Simulation summary

With r²SCAN, we obtain for an O atom (bonded to 1 In, 1 Ga and 2 Zn; 3.33 Å from the defect) at an O vacancy holding one H (charge +1; as H on metal; the missing O was bonded to 2 In and 1 Zn; nearest metals In at 1.9 Å, In at 2.0 Å, In at 3.2 Å, Zn at 3.4 Å and In at 3.4 Å) in amorphous InGaZnO4 with a low mass density of 5.53 g cm⁻³ (remark: such values missed their lab check; a learned potential made the glass; includes a lasting rearrangement of the glass) a nuclear quadrupole coupling constant C_Q of ¹⁷O of 2.73 MHz and a η (EFG) of 0.51.
Calculations on charge-compensated B-doped tetragonal ZrO2 (P42/nmc) with B on 6.25% of cation sites and vacancies on 1.56% of O sites (stress-free, one quasi-random Zr30B2O63 cell) with r²SCAN+rVV10 (remark: the tetragonal cell is distorted, and is tetragonal only on average) yield a Born effective charge Z* of B (average) of 2.61 e, a Born effective charge Z* of Zr (average) of 5.38 e and a Born effective charge Z* of O (average) of -2.64 e.
With ωB97M-V/SMD//B3LYP-D4, we obtain for the aqueous oxidation of the Si-Ge bond of Si(GeH3)(OH)2-GeH3 (a cluster model of SiGe) by peracetic acid with HF (3 further explicit waters, etchant at 1 mol/L, its parts already together, multistep oxidation) (remark: this method missed its lab check) a ΔEel(separated reactants → reactant complex) of -51.2 kJ mol⁻¹, an electronic energy of the first transition state (Si–O bond formation with hydrogen transfer) with respect to the isolated reactants of 2.0 kJ mol⁻¹, an electronic energy change on forming the intermediate adduct from the isolated reactants of -5.5 kJ mol⁻¹, an electronic energy of the second transition state relative to the separated reactants (Ge-O forms, Si-Ge breaks and O-O breaks) of 15.0 kJ/mol and an electronic energy of the post-reactive complex measured from the reactants at infinite separation of -547.4 kJ mol⁻¹.
With HSE, we obtain for interstitial Al in zinc-blende GeSi (#216) (remark: a lower state may be missing; a charge may not be stable; a further charge may be stable; this method missed its lab check) a most positive stable charge of 1 e.
Calculations on Ni substituting for B in zinc-blende BP (#216) with r²SCAN yield a N_unpaired (q = +1) of 0.0, a N_unpaired (q = 0) of 1, a N_unpaired (q = -2) of 1, a local magnetic moment on the Ni atom in charge state 0, within its PAW sphere of 0.43 μ_B and a local magnetic moment on the Ni atom in charge state -2, within its PAW sphere of 0.43 μ_B.
With r²SCAN, we obtain for w-AlN:In with In at 16.7% of cation sites ((0001) film at +1% biaxial strain, one quasi-random Al40In8N48 cell) (remark: not checked against measurements) a longitudinal sound velocity v33^D of 9.39 km/s.
Calculations on an S atom (bonded to H and C, and to In of the surface) of intact adsorbed EtSH on bare InP(110) (coverage 0.68 per nm²) with r²SCAN ΔSCF on r²SCAN+rVV10 geometries (remark: not checked against measurements) yield a S 2p3/2 binding energy minus that of S attached to H and C in gaseous CH3CH2SH of -0.51 eV, an initial-state part of the S 2p3/2 shift (relative to S bonded to H and C in gaseous EtSH) of 1.83 eV and a final-state (screening) part of the S 2p3/2 shift (relative to S bonded to H and C in gaseous EtSH) of -2.34 eV.
Calculations on the gas-phase dissociative ionization e⁻ + InCl2(SMe) → InCl2⁺ + SMe + 2 e⁻ with B2GP-PLYP-D3(BJ)//ωB97X-D3(BJ) (remark: not checked against measurements) yield a thermochemical threshold at 0 K of 10.91 eV.
Calculations on Ca1 Pb1 Pd1 (#189) (r2SCAN structure) with LAK yield a G/A (ballistic) across (0001) of 0.372 ×10¹⁵ S/m², a G/A (ballistic) across (10-10) of 0.313 ×10¹⁵ S/m², a G/A (ballistic) across (11-20) of 0.318 ×10¹⁵ S/m² and a G/A (ballistic) across (10-11) of 0.389 ×10¹⁵ S/m².
With ωB97M-V//ωB97X-D3(BJ), we obtain for electron-impact dissociative attachment of VO2F gas forming VOF and O⁻ (remark: not checked against measurements; unsure, as CCSD(T) disagrees) a thermochemical threshold at 0 K of 3.63 eV.
With transition-state theory on rev-vdW-DF2//r²SCAN+rVV10, we obtain for (cyclopentadienyl)tris(dimethylamido)hafnium adsorbed on a full inhibitor layer of 1,2,4-triazole (bound by triazole → C2H2N3* + ½ H2; 5.4 per nm²), less one molecule per cell, on bare Cu(111) (1.48 nm² cell, gas at 10 Pa) (remark: not checked against measurements; the inhibitors move aside, over an unknown barrier; with estimated vibrations) a log10(θ) at adsorption-desorption equilibrium for the intact molecule, 250 °C, reactions ignored of -4.1.
With HSE06 on r²SCAN+rVV10 geometries, we obtain for a free-standing (-101) slab of monoclinic (P21/c) ZrO2 with 8 cation layers (at +1.5% biaxial strain, bare) (remark: not checked against measurements) a surface energy σ (mean of both faces, relative to the equally strained crystal) of 1.29 J/m², a formation energy from unstrained monoclinic (P21/c) bulk of 391.5 meV per cation, an energy of the equally strained parent crystal relative to the unstrained bulk monoclinic (P21/c) phase of 25.8 meV per cation and an abs(E_vac(top face) − E_vac(bottom face)) of 0.00 eV.
Calculations on an isolated neutral Ne–Au atom pair (lowest electronic state found, spin-unrestricted) with scalar-relativistic r²SCAN yield a S² expectation value at an internuclear distance of 1.2 Å of 0.75, a S² expectation value at an internuclear distance of 1.3 Å of 0.75, a S² expectation value at an internuclear distance of 1.4 Å of 0.75, a S² expectation value at an internuclear distance of 1.5 Å of 0.75, a S² expectation value at an internuclear distance of 1.6 Å of 0.75 and a S² expectation value at an internuclear distance of 1.8 Å of 0.75.
With CCSD(T)//ωB97X-D3(BJ), we obtain for the gas-phase dissociative ionization e⁻ + GaMe3(PH3) → GaMe2(PH3)⁺ + CH3 + 2 e⁻ (remark: not checked against measurements) a thermochemical threshold at 0 K of 8.50 eV.
Calculations on SiH2Cl2/Si(100)-(2×1)-Cl (one Cl bonded to each dimer atom) (coverage 0.85 per nm², intact) with CCSD(T)-corrected RPA+rSE//r²SCAN+rVV10 (remark: not checked against measurements) yield an energy of adsorption, negative when adsorption is favorable of -0.24 eV.
With rev-vdW-DF2, we obtain for the reaction MoOBr2* → MoBr2* + O* on Mo(321) (remark: further bonds break past the saddle) a stretched Mo-O bond length in the TS geometry (bond breaking) of 2.52 Å, a magnitude of the TS imaginary frequency with the slab atoms held fixed of 128 cm-1, a total net Bader charge of the adsorbed species in the TS geometry of -1.69 e and a ZPE correction to Ea,fwd of -0.02 eV.
With RPBE + transition-state theory with r²SCAN vibrations, we obtain for the Al vacancy on Al/Mo-terminated A15 Mo3Al(100) (ideal cut, lowest-energy termination) (remark: the same calculation in r2SCAN missed its lab check on pure metals' adatoms; a lower path may exist; this ideal face wouldn't be stable in equilibrium) a log₁₀[D/(cm² s⁻¹)] of the defect itself at 300 °C in the faster of two perpendicular surface directions of -17.9, a decadic logarithm of δD in cm³ s⁻¹ for mass transport by surface diffusion at 100 °C along the faster of two mutually perpendicular surface axes, with the crystal at stoichiometry of -64.3, a decadic logarithm of δD in cm³ s⁻¹ for mass transport by surface diffusion at 300 °C along the faster of two mutually perpendicular surface axes, with the crystal at stoichiometry of -44.3 and a decadic logarithm of δD in cm³ s⁻¹ for mass transport by surface diffusion at 400 °C along the faster of two mutually perpendicular surface axes, with the crystal at stoichiometry of -38.7.
Calculations on the adsorbed product of the step TiCl4 → TiCl3* + Cl* on Ru(0001)-(2×2) with 0.25 ML of O in hcp sites (coverage 0.99 per nm²) with r²SCAN on r²SCAN+rVV10 geometries (remark: the product may have lower forms) yield an adsorbate-modified work function of 5.61 eV.
With LDA, we obtain for ZrO2:Pr (6.25 cat%) in the monoclinic P21/c phase with compensating V_O on 1.56% of sites (stress-free, one quasi-random Zr30Pr2O63 cell) (remark: not checked against measurements) a pseudocubic short-axis length of 5.107 Å, a length of the middle pseudocubic axis of 5.215 Å and a longest pseudocubic axis of 5.249 Å.
With r²SCAN-D4/SMD//B3LYP-D4, we obtain for the aqueous reaction of HF with SiF3–NH2 (a molecular model of silicon nitride) to cleave the Si–N linkage (3 further explicit waters, etchant at 1 mol/L, associative path) (remark: this method missed its lab check; ωB97M-V's Si-N barriers are far below those from measured etch rates) a ΔG‡(25 °C, largest rise from reactants or any earlier minimum) of 67.9 kJ mol⁻¹ and a log10 of the Eyring rate constant per bond (s⁻¹) at 25 °C and 1 M etchant of 0.9.
With r²SCAN + Boltzmann transport with a constant relaxation time, we obtain for Rh1 Sn1 (#198) (r2SCAN structure) (remark: this method missed its lab check on Hall coefficients for a constant mean free path; the mean Hall coefficient's sign depends on the scattering that is assumed) an ordinary low-field Hall coefficient RH at 295 K (negative for electrons) of 11.5 ×10⁻¹⁰ m³/C.
Calculations on gaseous GeH2(NH2) (name: amidodihydridogermanium) with binary-encounter-Bethe (BEB) theory on Hartree-Fock orbitals with an ωB97M-V threshold (remark: not checked against measurements) yield an electron-impact total ionization cross section (TICS) at 8 eV of 0.0337 Å², an electron-impact total ionization cross section (TICS) at 10 eV of 0.360 Å², an electron-impact total ionization cross section (TICS) at 12 eV of 0.704 Å², an electron-impact total ionization cross section (TICS) at 15 eV of 1.61 Å², an electron-impact total ionization cross section (TICS) at 20 eV of 3.18 Å² and an electron-impact total ionization cross section (TICS) at 30 eV of 5.34 Å².
Calculations on a freestanding ZrO2 membrane with (100) faces and 6 cation layers, derived from the polar oIII polymorph (Pca2_1) (polar axis c, 1×2 cell, bare, doped with 1 La for Zr and 1 interstitial H per 51 Å² cell, dopants in the middle layers) with r²SCAN+rVV10 (remark: not checked against measurements) yield an average effective coordination number (ECN) of lanthanum atoms of 6.8, a mean La bond distance of 2.399 Å, an average Bader charge of La of 2.17 e, a shortest interatomic distance between La and H of 2.65 Å and an average change in host bond vectors far from the dopant sites of 0.06 Å.
Calculations on the gas-phase dissociative electron attachment e⁻ + TiCl4 → TiCl3 + Cl⁻ with B2GP-PLYP-D3(BJ)//ωB97X-D3(BJ) (remark: not checked against measurements) yield a thermochemical threshold at 0 K of 0.51 eV.
Calculations on a Cl atom (bonded to Si; accepting 2 H bonds from O; one of 2 alike) of intact adsorbed SiCl4 on hydroxylated MgO(111) substrate with 13.1 × 10¹⁴ bridging OH groups/cm² (coverage 1.09 per nm²) with HSE06 ΔSCF on r²SCAN+rVV10 geometries (remark: not checked against measurements; a bond of the surface opens) yield a Cl 2p3/2 binding energy minus that of Cl bonded to Si in gaseous SiCl4 of -5.35 eV.
With LAK ΔSCF on r²SCAN geometries, we obtain for a hydroxyl's O at interstitial H (charge -1; with two electrons trapped on metals) in a-In–Ga–Zn–O with cation ratio In:Ga:Zn = 2:1:1 (remark: a learned potential made the glass; most sites may ionize in a larger cell; some sites aren't minima in HSE06; most sites include a lasting rearrangement of the glass; most sites are probably less stable than at charge +1) a 1σ spread of the O 1s core-level binding-energy shift over 27 sites of 0.59 eV.
With rev-vdW-DF2, we obtain for atomic F adsorbed on Si-terminated CoSi2(111) (remark: this method missed its lab check) an Ead (negative = bound) of -4.98 eV and a ΔEf [HF(g)/H2(g) reference] of -1.09 eV.
With CCSD(T)//ωB97X-D3(BJ), we obtain for the gas-phase dissociative ionization e⁻ + MoHF5 → MoHF4 + F⁺ + 2 e⁻ (remark: not checked against measurements; some of this molecule's thresholds have a large triples correction) a thermochemical threshold at 0 K of 20.70 eV.
Calculations on GaEt3 adsorbed on bare anatase TiO2(101) (coverage 0.86 per nm², intact) with r²SCAN+rVV10 (remark: not checked against measurements) yield an energy of adsorption, negative when adsorption is favorable of -1.44 eV.
With r²SCAN+rVV10, we obtain for MoO2Cl2 adsorbed on a full inhibitor layer of butyltrihydroxysilane (bound by Si(nBu)(OH)3 + OH* → SiC4H11O3* + H2O; 3.6 per nm²) on amorphous Al2O3 with 7.2 OH/nm² (1.11 nm² cell) (remark: not checked against measurements; includes a rearrangement of the surface; one patch of a glass that a learned potential made; the slab has a lower form) a molecular adsorption energy (negative if bound) of -0.84 eV.
With transition-state theory on ωB97M-V//r²SCAN+rVV10, we obtain for the reaction N-H* + HfCp2Me2 → N-Hf(C5H5)2Me* + CH4 (HfCp2Me2 = bis(cyclopentadienyl)dimethylhafnium) at a full inhibitor layer of acetic acid (bound by AcOH + NH2* → C2H3O2* + NH3; 4.3 per nm²) on a-Si3N4 with 4.3 NH2/nm² and 4.3 NH/nm² (1.16 nm² cell, gas at 10 Pa) (remark: not checked against measurements; from a constrained structure, not a true saddle; its edge-sharing tetrahedra may be unusually reactive; one patch of a glass that a learned potential made; the slab has a lower form; with estimated vibrations) an Arrhenius activation energy at 250 °C, relative to the adsorbed state of 1.77 eV, a log k (base 10, k in s⁻¹) for the surface reaction from the adsorbed state at 250 °C of -6.1, a log10 of the back-reaction rate constant in s⁻¹ at 250 °C of 7.4 and a base-10 logarithm of the reactive sticking coefficient, 250 °C of -15.4.
Calculations on the gas-phase ion-pair formation e⁻ + GaH2(NEtMe) → GaH2⁻ + NEtMe⁺ (rearranged) + e⁻ with B2GP-PLYP-D3(BJ)//ωB97X-D3(BJ) (remark: not checked against measurements) yield a thermochemical threshold at 0 K of 7.59 eV.